BEEF-vdW on rescaled rev-vdW-DF2 geometries run on Ta in place of one Mo atom 4.6 Å below the Si-terminated hexagonal MoSi2(10-11) surface (remark: the same calculation in rev-vdW-DF2 missed its lab check on pure metals) finished: substitution energy of Ta for Mo relative to bulk Ta and bulk Mo = 0.12 eV